DFT results

formula & system & functional & remark & imaginary frequency ν‡ with the rest of the glass network frozen [1/cm] & d(Si–O) between the attacked and leaving atoms [Å] & internuclear distance r between the attacked silicon and the nitrogen of the attacking molecule [Å] & N–H distance (N from the molecule, H the transferred atom) [Å] & distance between the leaving-group oxygen and the transferring hydrogen [Å] \\
\hline
fluorosilicate glass (SiOF) with 7% F (modelled as Si36F8O68) & reaction Si-O + NH3 → Si-NH2 + H-O of one molecule with one Si-O bond, at one 1.62 Å bond picked as typical, with the attacked Si bonded to 4 O, and the leaving O to 2 Si at an angle of 150° to the bond, at the transition state & r2SCAN+rVV10 & the glass is a bond-switching model & 200 & 2.52 & 1.84 & 1.10 & 1.46 \\